* HfZr6In [Amm2], -0.8% strain applied along the [001] axis: r²SCAN longest distance from Zr to its first shell of neighbours 3.284 Å, mean transverse strain 0.260 %